{"compound": "AlN(10-10), with one OH on each top Al and one H on each top N", "system": "etch step *Al + *NH2 + HF(g) → *Al-F + NH3(g) (HF turning NH2 into NH3; once the site has reacted with 1 HF), 0.93 nm² cell", "method": "HSE06-D3(BJ)//r²SCAN+rVV10", "remark": "not checked against measurements; the surface is metastable, as it has a lower form", "ΔE_ads prior to reaction (< 0 when bound) [eV]": -0.68, "E(separated products) − E(separated reactants) [eV]": -1.07, "ΔE_rxn (separated reactants → separated products, best site found) [eV]": -1.07}